Simulation summary

With rigid-ion Morse (force field), we obtain for NiSnO3 (nickel tin oxide) (R-3, #148) (-1.5% [11-20] uniaxial strain) (remark: without LO-TO splitting) a top zone-centre optical mode of 764 cm^-1.